DFT results

compound, symmetry, method, E_f [eV/atom]
Ru6ZnAl5, Immm, r2SCAN, -0.57